Simulation summary

Q: What does r2SCAN give for orthorhombic CuPtIrHf (space group Pmmm)?
A: The 400–700 nm absorption cross section per volume of a sphere in water in the small-particle limit is 7.7 μm²/μm³ and the 700–1350 nm absorption cross section per volume of a sphere in water in the small-particle limit is 2.1 μm²/μm³.

Q: What does HSE06 give for BaCuInP2 (space group C2/m)?
A: The calculated minimum direct band gap is 0.96 eV and the bandgap calculated with spin–orbit coupling (SOC) is 0.83 eV.